Simulation summary

| Formula | Symmetry | System | Functional | Remark | Result |
|---|---|---|---|---|---|
| GaN | - | Sn_{Ga}-B_{Ga} associate, defect charge +1, C1 point symmetry | r2SCAN | - | mean B–N distance (defect B to 3 N neighbours) 1.651 Å; total spin magnetic moment 0 Bohr magnetons |
| wurtzite AlN | P63mc | B on Al's site next to Hf on Al's site, charge -1, C1 symmetry | RPBE at r2SCAN's lattice | the ground state's spin is unsure | mean B–N distance (defect B to 3 N neighbours) 1.643 Å |